Formula  Case  Method  Remark  ε_vert(+1→0) − E_VBM [eV]  Vertical (Franck–Condon) +1 → 0 transition level below the CBM [eV]  ε_vert(-1→0) − E_VBM [eV]  Vertical (Franck–Condon) -1 → 0 transition level below the CBM [eV]  ε_vert(-2→-1) − E_VBM [eV]  Vertical (Franck–Condon) -2 → -1 transition level below the CBM [eV]
amorphous Ta2O5  Nb on Ta's site, mean over sites  HSE  this method missed its lab check; a learned potential made the glass  2.65  2.24  3.17  1.72  3.98  0.91